First-principles data

r2SCAN+U shifted to the HSE06 gap gives monoclinic CoFeGe₂O₆ (space group C2/c) a refractive index at 589 nm for light polarized at 34° to a of 1.97, a refractive index for 589 nm light polarised parallel to the b-axis of 1.98 and a principal index of refraction at λ = 589 nm with vibration direction 44° from c of 2.03.
r²SCAN predicts that tetragonal Zr₆RuZn (space group I4/mmm) has a reflectance dip wavelength of 400 nm and a reflectivity at the bottom of the spectral dip of 51 %.